Computed values

According to r2SCAN meta-GGA, tetragonal La2MgPd in P4/mmm, tetragonal has a spectral width of the indefinite-permittivity range of 0.00 eV and an average interband ε₂ between 800 and 2500 nm of 33.